Computed values

* a-SiO₂ with an OH site density of 4.1 sites/nm², reaction O-H* + RuCpEt(CO)2 → O-Ru(C5H5)(CO)2* + C2H6 (RuCpEt(CO)2 = dicarbonyl(cyclopentadienyl)(ethyl)ruthenium) at a full inhibitor layer of (dimethylamino)trimethylsilane (bound by SiMe3(NMe2) + H* → SiC3H9* + C2H7N; 2.8 per nm²), 1.45 nm² supercell: rev-vdW-DF2//r²SCAN+rVV10 (remark: not checked against measurements; from a constrained structure, not a true saddle; one patch of a glass that a learned potential made; the slab has a lower form) ΔE‡ relative to the separated reactants 3.45 eV, E_a from the adsorbed state 3.94 eV, shift of the transition-state energy by the inhibitor, inhibited less uninhibited surface, each at its best site 3.31 eV
* a-HfO₂ with an OH site density of 6.7 sites/nm², reaction O-H* + Hf(MeCp)2Me2 → O-Hf(MeCp)2Me* + CH4 (Hf(MeCp)2Me2 = dimethylbis(methylcyclopentadienyl)hafnium) at a full inhibitor layer of bis(dimethylamino)dimethylsilane (bound by SiMe2(NMe2)2 + H* → SiC4H12N* + C2H7N; 1.7 per nm²), 1.19 nm² supercell: HSE06-D3(BJ)//r²SCAN+rVV10 (remark: not checked against measurements; one patch of a glass that a learned potential made) ΔE‡ relative to the separated reactants 0.96 eV, shift of the transition-state energy by the inhibitor, inhibited less uninhibited surface, each at its best site 1.58 eV, adsorbed-product state energy with respect to the isolated reactants -1.66 eV, reaction energy between isolated reactants and isolated products -1.36 eV
* clean Ru(0001) surface, reaction [CHO2]* + Ru(tmm)(CO)3 → [CHO2]Ru(tmm)(CO)2* + CO (Ru(tmm)(CO)3 = tricarbonyl(trimethylenemethane)ruthenium) at a full inhibitor layer of HCOOH (bound by HCOOH → CHO2* + ½ H2; 7.6 per nm²), less one molecule per cell,, 1.57 nm² supercell: r²SCAN+rVV10 (remark: not checked against measurements; from a constrained structure, not a true saddle) ΔE‡ relative to the separated reactants 1.89 eV, E_a from the adsorbed state 2.73 eV
* amorphous Si3N4 with 4.3 NH2 and 4.3 NH per nm², reaction Ru(tmm)(CO)3 → Ru(tmm)(CO)2* + CO (Ru(tmm)(CO)3 = tricarbonyl(trimethylenemethane)ruthenium) at a full inhibitor layer of HCOOH (bound by HCOOH + NH2* → CHO2* + NH3; 4.3 per nm²), 1.16 nm² cell: r²SCAN+rVV10 (remark: not checked against measurements; an unconfirmed saddle; its edge-sharing tetrahedra may be unusually reactive; one patch of a glass that a learned potential made; the slab has a lower form) ΔE‡ relative to the separated reactants 1.16 eV, E_a from the adsorbed state 1.79 eV, shift of the transition-state energy by the inhibitor, inhibited less uninhibited surface, each at its best site 0.24 eV
* bare TiN(100), reaction MoOF4 → MoOF3* + F* at a full inhibitor layer of acetylacetone (enol) (bound by Hacac → C5H7O2* + ½ H2; 3.4 per nm²), 1.78 nm² cell: r²SCAN+rVV10 (remark: not checked against measurements) ΔE‡ relative to the separated reactants -0.40 eV, shift of the transition-state energy by the inhibitor, inhibited less uninhibited surface, each at its best site 3.65 eV, adsorbed-product state energy with respect to the isolated reactants -1.56 eV
* a-Al₂O₃ with an OH site density of 7.2 sites/nm², reaction [C6H5N]H* + Mo(NMe2)4 → [C6H5N]Mo(NMe2)3* + HNMe2 (Mo(NMe2)4 = tetrakis(dimethylamido)molybdenum) at a full inhibitor layer of aniline (bound by aniline + OH* → C6H6N* + H2O; 4.5 per nm²), 1.11 nm² supercell: rev-vdW-DF2//r²SCAN+rVV10 (remark: not checked against measurements; from a constrained structure, not a true saddle; one patch of a glass that a learned potential made; the slab has a lower form) ΔE‡ relative to the separated reactants 5.54 eV, E_a from the adsorbed state 6.12 eV
* monoclinic ZrO₂(1̄11), hydroxylated (4.5 bridging OH per nm²), reaction HfCp2Cl2 → Hf(C5H5)2Cl* + Cl* (HfCp2Cl2 = dichlorobis(cyclopentadienyl)hafnium), 1.33 nm² supercell: ωB97M-V//r²SCAN+rVV10 (remark: r2SCAN+rVV10 missed its lab check on barriers) ΔE‡ relative to the separated reactants -1.71 eV
* clean W(110) surface, reaction MoCl5 → MoCl4* + Cl* at a full inhibitor layer of acetic acid (bound by AcOH → C2H3O2* + ½ H2; 7.4 per nm²), 1.48 nm² supercell: optB88-vdW//r²SCAN+rVV10 (remark: not checked against measurements; from a constrained structure, not a true saddle; the inhibitors move aside, over an unknown barrier) ΔE‡ relative to the separated reactants 2.60 eV, shift of the transition-state energy by the inhibitor, inhibited less uninhibited surface, each at its best site 8.60 eV